Simulation summary

Compound  Method  Sc-C internuclear distance to the outgoing ligand in the undissociated reactant [Å]  Overall Wiberg-Mayer bond order between the leaving ligand and the rest of the complex  Relaxed force constant (1/compliance constant) of the scissile bond [N/m]  q$_{Bader}$(LG), reactant (LG = leaving group) [e]  Electronic dissociation energy to unrelaxed fragments [kJ mol⁻¹]
gas-phase reaction ScEt3 → ScEt2 + Et  PBE0-D3(BJ)  2.176  0.71  166  -0.61  318